Simulation summary

We ran optB88-vdW//rev-vdW-DF2 on the reaction Rh(EtCp)(cod)* → Rh(cod)* + (EtCp)* on Rh(211) (cod: 1,5-cyclooctadiene) (remark: the same calculation in rev-vdW-DF2 missed its lab check; an adsorbate's ring lies on the surface, and has nearly left its metal; the barrier may be far too high, as the path may not begin at the reactant's lowest pose) and found that its Ea from the adsorbed reactant is 0.47 eV. We ran optB88-vdW//rev-vdW-DF2 on the reaction Al(EtCp)* → Al* + (EtCp)* on Al/Ru-terminated RuAl(110) (remark: the same calculation in rev-vdW-DF2 missed its lab check; the barrier may be too low, as DFT didn't follow the whole path; DFT didn't follow the whole path) and found that its Ea from the adsorbed reactant is 0.58 eV and its Ea,app (from the gas-phase reactant) is -2.62 eV.